DFT results

At the r²SCAN level, the 189Os Mössbauer resonance in Os2SrRb2O7 [No. 139] shows an osmium isomer shift δIS (rel. to Ir-189 source) of 0.25 mm/s.
According to r²SCAN, V2Fe3Ge2 [R3m] has a K/G of 1.87, a longitudinal speed of sound of 6.98 km s⁻¹, a transverse speed of sound of 3.90 km s⁻¹, a mean sound velocity vm of 4.34 km s⁻¹, a Debye temp. of 560 K and a minimum lattice thermal conductivity κ_min of 1.5 W/m-K.